First-principles data

Li2MgIn in Fm-3m was studied in r²SCAN + SOC (remark: not checked against measurements), where its product of bulk resistivity and electron mean free path, ρ₀λ, for constant mean free path equals 11.8 ×10⁻¹⁶ Ω m².

In₄K in I4/mmm (r2SCAN-relaxed structure) was studied in r²SCAN + SOC, where its product of bulk resistivity and electron mean free path for current along a, with constant mean free path equals 18.1 ×10⁻¹⁶ Ω m², its (ρ₀λ)_c, constant mean free path equals 66.0 ×10⁻¹⁶ Ω m² and its ρ_0λ from the directionally averaged conductivity in the constant-mean-free-path approximation equals 23.9 ×10⁻¹⁶ Ω m².

dizirconium silicide in I4/mcm was studied in TASK (remark: not checked against measurements), where its product of bulk resistivity and electron mean free path for current along a, with constant mean free path equals 30.1 ×10⁻¹⁶ Ω m², its (ρ₀λ)_c, constant mean free path equals 11.3 ×10⁻¹⁶ Ω m² and its directionally averaged resistivity–mean free path product, constant-λ approximation equals 19.4 ×10⁻¹⁶ Ω m².

Within HSE06, L10 AuCu (r2SCAN-relaxed structure) (remark: the lattice has imaginary phonons at 295 K in one or more functionals) is found to have a product of bulk resistivity and electron mean free path for current along a, with constant mean free path of 7.78 ×10⁻¹⁶ Ω m², a (ρ₀λ)_c, constant mean free path of 9.01 ×10⁻¹⁶ Ω m² and a ρ_0λ from the directionally averaged conductivity in the constant-mean-free-path approximation of 8.15 ×10⁻¹⁶ Ω m².

Within r²SCAN + SOC, Pd3Te2 in Cmcm (r2SCAN structure, axes a < c < b) is found to have a product of bulk resistivity and electron mean free path for current along a, with constant mean free path of 12.2 ×10⁻¹⁶ Ω m², a (ρ₀λ)_b, constant mean free path of 22.2 ×10⁻¹⁶ Ω m², a (ρ₀λ)_c, constant mean free path of 11.0 ×10⁻¹⁶ Ω m² and a ρ_0λ from the directionally averaged conductivity in the constant-mean-free-path approximation of 13.8 ×10⁻¹⁶ Ω m².

BaBi₂Pd₂ in P2₁/m (after r2SCAN structural relaxation, unit cell with b < a < c) was studied in PBEsol (remark: without dispersion, so weakly bound layers or chains may lie too far apart), where its ρ_0λ from the directionally averaged conductivity in the constant-mean-free-path approximation equals 18.5 ×10⁻¹⁶ Ω m².

Within PBEsol, NbRh3 in P63/mmc (r2SCAN structure) is found to have a product of bulk resistivity and electron mean free path for current along a, with constant mean free path of 9.96 ×10⁻¹⁶ Ω m², a (ρ₀λ)_c, constant mean free path of 8.14 ×10⁻¹⁶ Ω m² and a ρ_0λ from the directionally averaged conductivity in the constant-mean-free-path approximation of 9.27 ×10⁻¹⁶ Ω m².

Within PBEsol, BaLi₂Si in Pmmn (after r2SCAN structural relaxation, unit cell with a < c < b) is found to have a product of bulk resistivity and electron mean free path for current along a, with constant mean free path of 83.3 ×10⁻¹⁶ Ω m², a (ρ₀λ)_b, constant mean free path of 153 ×10⁻¹⁶ Ω m², a (ρ₀λ)_c, constant mean free path of 146 ×10⁻¹⁶ Ω m² and a ρ_0λ from the directionally averaged conductivity in the constant-mean-free-path approximation of 118 ×10⁻¹⁶ Ω m².

Au₃Rb₂Tl in Pmma (crystal structure from r²SCAN, cell edges a, b, c in order of increasing length) was studied in HSE06, where its product of bulk resistivity and electron mean free path for current along a, with constant mean free path equals 65.5 ×10⁻¹⁶ Ω m², its (ρ₀λ)_b, constant mean free path equals 121 ×10⁻¹⁶ Ω m², its (ρ₀λ)_c, constant mean free path equals 114 ×10⁻¹⁶ Ω m² and its ρ_0λ from the directionally averaged conductivity in the constant-mean-free-path approximation equals 92.9 ×10⁻¹⁶ Ω m².

H₃NiZr in Cmcm (after r2SCAN structural relaxation, unit cell with a < c < b) was studied in r2SCAN, where its product of bulk resistivity and electron mean free path for current along a, with constant mean free path equals 11.9 ×10⁻¹⁶ Ω m², its (ρ₀λ)_b, constant mean free path equals 18.1 ×10⁻¹⁶ Ω m², its (ρ₀λ)_c, constant mean free path equals 14.3 ×10⁻¹⁶ Ω m² and its ρ_0λ from the directionally averaged conductivity in the constant-mean-free-path approximation equals 14.4 ×10⁻¹⁶ Ω m².

Within HSE06, AlAu₂Ti in Fm3̄m (remark: not checked against measurements; the lattice has imaginary phonons at 295 K in one or more functionals; this method has a lower state, which isn't used) is found to have a product of bulk resistivity and electron mean free path, ρ₀λ, for constant mean free path of 13.4 ×10⁻¹⁶ Ω m².

B2 osmium monosilicide was studied in r2SCAN (remark: not checked against measurements), where its product of bulk resistivity and electron mean free path, ρ₀λ, for constant mean free path equals 16.1 ×10⁻¹⁶ Ω m².

Within HSE06, MoPZr in P6̄2m (r2SCAN-relaxed structure) is found to have a product of bulk resistivity and electron mean free path for current along a, with constant mean free path of 39.9 ×10⁻¹⁶ Ω m², a (ρ₀λ)_c, constant mean free path of 17.0 ×10⁻¹⁶ Ω m² and a ρ_0λ from the directionally averaged conductivity in the constant-mean-free-path approximation of 27.5 ×10⁻¹⁶ Ω m².

Within RPBE, aluminum (remark: not checked against measurements) is found to have a product of bulk resistivity and electron mean free path, ρ₀λ, for constant mean free path of 5.09 ×10⁻¹⁶ Ω m².

iridium (r2SCAN-relaxed structure) was studied in LAK, where its product of bulk resistivity and electron mean free path, ρ₀λ, for constant mean free path equals 3.79 ×10⁻¹⁶ Ω m².

A15 trimolybdenum silicide in Pm3̄n was studied in RPBE (remark: not checked against measurements), where its product of bulk resistivity and electron mean free path, ρ₀λ, for constant mean free path equals 9.81 ×10⁻¹⁶ Ω m².

LaNi₅P₃ in Cmcm (after r2SCAN structural relaxation, unit cell with a < c < b) was studied in r2SCAN, where its product of bulk resistivity and electron mean free path for current along a, with constant mean free path equals 14.5 ×10⁻¹⁶ Ω m², its (ρ₀λ)_b, constant mean free path equals 21.2 ×10⁻¹⁶ Ω m², its (ρ₀λ)_c, constant mean free path equals 19.5 ×10⁻¹⁶ Ω m² and its ρ_0λ from the directionally averaged conductivity in the constant-mean-free-path approximation equals 17.9 ×10⁻¹⁶ Ω m².

GaMg₃Ni₂ in Fd3̄m (r2SCAN-relaxed structure) was studied in HSE06, where its product of bulk resistivity and electron mean free path, ρ₀λ, for constant mean free path equals 14.5 ×10⁻¹⁶ Ω m².

hexagonal hafnium diboride (r2SCAN-relaxed structure) was studied in r2SCAN, where its product of bulk resistivity and electron mean free path for current along a, with constant mean free path equals 21.1 ×10⁻¹⁶ Ω m², its (ρ₀λ)_c, constant mean free path equals 23.3 ×10⁻¹⁶ Ω m² and its ρ_0λ from the directionally averaged conductivity in the constant-mean-free-path approximation equals 21.8 ×10⁻¹⁶ Ω m².

Within r²SCAN + SOC, dimolybdenum nitride in I4₁/amd (r2SCAN-relaxed structure) (remark: the lattice has imaginary phonons at 295 K in one or more functionals) is found to have a product of bulk resistivity and electron mean free path for current along a, with constant mean free path of 7.93 ×10⁻¹⁶ Ω m², a (ρ₀λ)_c, constant mean free path of 9.00 ×10⁻¹⁶ Ω m² and a ρ_0λ from the directionally averaged conductivity in the constant-mean-free-path approximation of 8.26 ×10⁻¹⁶ Ω m².

Within r²SCAN + SOC, Heusler AlHfPd₂ (r2SCAN-relaxed structure) (remark: the lattice has imaginary phonons at 295 K in one or more functionals) is found to have a product of bulk resistivity and electron mean free path, ρ₀λ, for constant mean free path of 11.6 ×10⁻¹⁶ Ω m².

Within r2SCAN, IrSnZr in P6̄2m (r2SCAN-relaxed structure) is found to have a product of bulk resistivity and electron mean free path for current along a, with constant mean free path of 389 ×10⁻¹⁶ Ω m², a (ρ₀λ)_c, constant mean free path of 14.3 ×10⁻¹⁶ Ω m² and a ρ_0λ from the directionally averaged conductivity in the constant-mean-free-path approximation of 40.0 ×10⁻¹⁶ Ω m².

Within PBEsol, NiSi2 in Fm-3m (r2SCAN structure) is found to have a product of bulk resistivity and electron mean free path, ρ₀λ, for constant mean free path of 12.9 ×10⁻¹⁶ Ω m².

Within LAK, Ca2SnGe2 in P4/mbm (r2SCAN structure) is found to have a product of bulk resistivity and electron mean free path for current along a, with constant mean free path of 17.6 ×10⁻¹⁶ Ω m², a (ρ₀λ)_c, constant mean free path of 28.3 ×10⁻¹⁶ Ω m² and a ρ_0λ from the directionally averaged conductivity in the constant-mean-free-path approximation of 20.1 ×10⁻¹⁶ Ω m².